With r²SCAN, we obtain for Ca5Mg4Al (P4/mmm) an average volume per atom of 30 Å3/atom. With r2SCAN+rVV10, we obtain for Ba2SeS (R3m) an electron effective mass in the ab plane of 0.56 m_e and an electron effective mass me* along the c direction of 0.59 m_e. With r2SCAN+U+rVV10, we obtain for SrMnCl4 (I41/amd) a mean Bader basin volume V_Bader of Sr of 18.5 Å3, a mean Bader basin volume V_Bader of Mn of 14.4 Å3 and a mean Bader basin volume V_Bader of Cl of 35.2 Å3. Calculations on Sc2ZrAl2 (Cmcm) with r²SCAN yield a plasma frequency of 1.67 eV, a vF,rms of 2.93 ×10⁵ m/s, a bulk resistivity × electron mean free path of 56.4 ×10⁻¹⁶ Ω m², an ωp,min of 0.91 eV, a highest plasma frequency ωp in any direction of 2.10 eV and a figure of merit ρλ along the optimal transport axis of 40.6 ×10⁻¹⁶ Ω m². Calculations on Ca7Sn3N2 (Cmmm) with r²SCAN yield a C11 of 110 GPa, a C12 of 27.2 GPa, a C13 of 24.2 GPa, a C22 of 88.1 GPa, a C23 of 26.7 GPa and a C33 of 110 GPa. Calculations on Ta5Ga2As (Fmmm) with r²SCAN yield a resistivity–mean free path product along the worst axis of 28.7 ×10⁻¹⁶ Ω m². Calculations on AgCuPtO4 (Imma) with r2SCAN+U yield a spin polarization of the density of states at the Fermi level of 84 %. Calculations on KSO3Cl (P-3m1) with HSE06 yield a computed lowest direct bandgap of 6.00 eV and a computed SOC-corrected band gap of 6.00 eV.